Simulation summary

Crystal & Symmetry & Case & Method & Remark & Energy relative to the C2/m phase [meV atom⁻¹] \\
\hline
trigonal SbSe2 & #164 & - & PET-MAD-S 1.6 (machine-learned potential) & doubtful: it includes the strain energy of another functional's geometry & 51.82 \\
tetragonal ScO2 & #136 & - & MACE-MPA-0 (machine-learned potential) & - & 286.2 \\
hexagonal BaZnIn & #187 & - & DFT-LDA & doubtful: it includes the strain energy of another functional's geometry & 37.55 \\
trigonal PbAs & #164 & - & HSE06 hybrid DFT & doubtful: it includes the strain energy of another functional's geometry & 147.8 \\
SrP & P63/mmc & started as NiAs type & HSE06 hybrid DFT & doubtful: it includes the strain energy of another functional's geometry & 347.4 \\
orthorhombic Nb3Cr & #71 & - & RPA@r²SCAN & - & -3.82 \\
diamond (C) & - & - & PET-MAD-S 1.6 (machine-learned potential) & - & -205.5 \\
hexagonal AsSb & #194 & - & vdW-DF3-opt1 & doubtful: it includes the strain energy of another functional's geometry & 121.5 \\
Gd2O3 & P-4m2 & - & rigid-ion Morse (force field) & - & 312.9 \\
cubic MoP2 & #205 & - & SevenNet-l3i5 (machine-learned potential) & - & 389.9 \\
cubic RhCo & #221 & - & WC & doubtful: it includes the strain energy of another functional's geometry & 129.1 \\
tetragonal Ti5Ir & #123 & - & vdW-DF & doubtful: it includes the strain energy of another functional's geometry & 36.04 \\